Computed values

Compound; Space group; System; Functional; Theoretical direct gap E_g,dir [eV]; experiment
Ge2SbAlSe5; P3m1; +1.6% biaxial strain in the (0001) plane; rSCAN; 0.615; -
6H-silicon carbide; -; -; DFT-HSE06; 4.191; SiC (3C, F-43m): smallest direct gap 6.0 eV (298 K)